Computed values

1. orthorhombic Ta2ZrC3 [Immm, #71]: SG4 density of states within about 0.2 eV of the Fermi level 0.285 states/eV per atom
2. monoclinic NbMoGe4 [C2/m, #12]: HSE03 density of states within about 0.2 eV of the Fermi level 0.263 states/eV per atom
3. orthorhombic Ba2Au2Zn [Immm, #71]: PBEsol density of states within about 0.2 eV of the Fermi level 0.505 states/eV per atom, shear modulus (Hill average) 14.54 GPa, Young's modulus (Hill average) 38.89 GPa, Drude plasma energy (mean over directions) 3.345 eV, resistivity times mean free path, ρλ (mean over directions) 24.32 10⁻¹⁶ Ω m², Poisson's ratio (Hill average) 0.337
4. tetragonal Zr2TiZn [P4_2/mmc, #131]: PBEsol density of states within about 0.2 eV of the Fermi level 0.975 states/eV per atom, shear modulus (Hill average) 58.22 GPa, Young's modulus (Hill average) 148.1 GPa, elastic constant C11 208.7 GPa, elastic constant C12 58.06 GPa, elastic constant C13 56.99 GPa
5. hexagonal Y3RhGa3Si2 [P-62m, #189]: HSE06 density of states within about 0.2 eV of the Fermi level 0.196 states/eV per atom
6. CuAg4Sn [C2/m]: LDA density of states within about 0.2 eV of the Fermi level 0.275 states/eV per atom
7. orthorhombic NbRuPdCu [Pmmm, #47], in the NbRuNiCu lattice: WC density of states within about 0.2 eV of the Fermi level 0.266 states/eV per atom, mean Fermi velocity 4.630 10⁵ m/s
8. Sn2Pb3Si3 [Cmm2], -1% biaxial strain in the (001) plane: r2SCAN density of states within about 0.2 eV of the Fermi level 0.126 states/eV per atom, energy relative to the unstrained cell 1.383 meV/atom, mean in-plane stress, positive in tension -0.727 GPa
9. tetragonal ZrIr2Pd [P4/mmm, #123], in the ZrIr2Ni lattice: r2SCAN+rVV10 density of states within about 0.2 eV of the Fermi level 0.537 states/eV per atom, mean Fermi velocity 5.695 10⁵ m/s
10. rhombohedral ordered ZnSe0.5Te0.5 [R-3m, #166], in the Sn2SeTe lattice: HSE06 density of states within about 0.2 eV of the Fermi level 0.799 states/eV per atom
11. CaCoRuGe2 [I-4m2]: LDA density of states within about 0.2 eV of the Fermi level 0.571 states/eV per atom
12. orthorhombic TiW2RuN2 [Imm2, #44]: r2SCAN+SOC density of states within about 0.2 eV of the Fermi level 0.384 states/eV per atom
13. hexagonal ScZn3 [P6_3/mmc, #194], in the TiZn3 lattice: AM05 density of states within about 0.2 eV of the Fermi level 0.486 states/eV per atom
14. orthorhombic ZrAgPdAu [Pmmm, #47], in the ZrRhPdAu lattice: HSE06 density of states within about 0.2 eV of the Fermi level 0.838 states/eV per atom, mean Fermi velocity 3.298 10⁵ m/s
15. orthorhombic ZrTa2Ge2Si4 [C222, #21]: PBEsol density of states within about 0.2 eV of the Fermi level 0.217 states/eV per atom, shear modulus (Hill average) 130.3 GPa, Young's modulus (Hill average) 310.8 GPa, Poisson's ratio (Hill average) 0.193, longitudinal speed of sound in a polycrystal 6.329 km/s, transverse speed of sound in a polycrystal 3.905 km/s
16. orthorhombic AgAuSn8 [C222, #21], ε_biax = +2% in the (100) plane: HSE06 (remark: doubtful) density of states within about 0.2 eV of the Fermi level 0.403 states/eV per atom, energy relative to the unstrained cell 5.032 meV/atom
17. tetragonal HfZrZnIn [I4/mmm, #139]: PBEsol density of states within about 0.2 eV of the Fermi level 0.815 states/eV per atom
18. orthorhombic ordered Sn0.2Ge0.8 [Imma, #74]: SOGGA density of states within about 0.2 eV of the Fermi level 0.063 states/eV per atom
19. tetragonal TmBi2O4Br [P4/mmm, #123], +1.5% biaxial strain parallel to (001), zero out-of-plane strain: HSE06 density of states within about 0.2 eV of the Fermi level 0.398 states/eV per atom, spin polarisation near the Fermi level -100 %, largest spin moment on one atom 1.945 μB
20. hexagonal ZrAgAl [P-6m2, #187], uniaxial strain ∥ [0001]: +1.5%: r2SCAN density of states within about 0.2 eV of the Fermi level 0.558 states/eV per atom, mean Fermi velocity 4.273 10⁵ m/s, energy relative to the unstrained cell 1.165 meV/atom, uniaxial stress, positive in tension 1.542 GPa
21. hexagonal RhSn [P6_3/mmc, #194]: PBEsol density of states within about 0.2 eV of the Fermi level 0.373 states/eV per atom, mean Fermi velocity 7.798 10⁵ m/s, Drude plasma energy (mean over directions) 6.120 eV, Drude plasma energy (in the basal plane) 6.902 eV, resistivity times mean free path, ρλ (mean over directions) 11.44 10⁻¹⁶ Ω m², resistivity times mean free path, ρλ (in the basal plane) 9.156 10⁻¹⁶ Ω m²
22. hexagonal Ca3ZnAl3In2 [P-62m, #189]: TM density of states within about 0.2 eV of the Fermi level 0.404 states/eV per atom
23. trigonal silver indium sulfide [P3m1, #156], in the AgInSe2 lattice: OFR2 (remark: doubtful: a control may not isolate what it is meant to, or may not be quite as described) density of states within about 0.2 eV of the Fermi level 0.207 states/eV per atom
24. orthorhombic NiSbSe [Pmn2_1, #31]: WC density of states within about 0.2 eV of the Fermi level 0.579 states/eV per atom